Compound  Theory  Average QTAIM atomic volume of Pb [Å^3]  Average QTAIM atomic volume of I [Å^3]
12R-PbI2  r2SCAN+rVV10  26.8  49.7